Within r2SCAN with half a core hole, an O atom (neighbours Ga at 1.90 Å (which has 5 O), Ga at 1.94 Å (4 O), Zn at 2.18 Å (4 O), In at 2.25 Å (5 O); 1.91 Å from the defect) at an O vacancy (charge +2; the missing O was bonded to 3 Ga; nearest metals Ga at 1.9 Å, Ga at 1.9 Å, Ga at 2.4 Å, Zn at 2.7 Å and Zn at 3.1 Å) in amorphous indium gallium zinc oxide with an atomic ratio of In:Ga:Zn = 1:3:2 (1 eV smearing, energy calibration from the experimental ZnO peak position) (remark: not checked against measurements; a learned potential made the glass) is found to have a peak cross-section of the O K-edge absorption (1st of 2 peaks) of 1.37 Mb and a peak cross-section of the O K-edge absorption (2nd of 2 peaks) of 1.02 Mb.